Calculated properties

We ran r2SCAN+rVV10 on orthorhombic antipolar ZrO2 (space group No. 61, Pbca) containing calcium on 6.25% and molybdenum on 6.25% of its cation sites (σ = 0, single SQS configuration, Zr28Ca2Mo2O64) and found that its mean Bader charge of Ca is 1.59 e, its mean Bader charge of Zr is 2.69 e, its mean Bader charge of Mo is 2.86 e and its mean Bader charge of O is -1.31 e.